Simulation summary

## PrZrO2N (P21/c)
r²SCAN results
heat of formation: -2.97 eV atom⁻¹

## Ta2WFe (Fm-3m)
r²SCAN results
heat of formation: -0.01 eV atom⁻¹

## cesium hafnium fluoride (CsHfF5) (Amm2)
r²SCAN results
heat of formation: -3.73 eV atom⁻¹

## yttrium gallium germanide (YGaGe) (I41md)
r²SCAN results
heat of formation: -0.70 eV atom⁻¹

## Lu-Sc-Pt compound LuScPt2 (Fm-3m)
GGA-PBEsol results
heat of formation: -1.19 eV atom⁻¹

## Na2CdSiO4 (Pmn21)
r²SCAN results
heat of formation: -2.21 eV atom⁻¹

## Yb-Co-In compound YbCoIn5 (P4/mmm)
r²SCAN results
heat of formation: -0.28 eV atom⁻¹

## sodium silver bismuth sulfide (NaAgBi2S4) (P2/m)
r²SCAN results
heat of formation: -0.59 eV atom⁻¹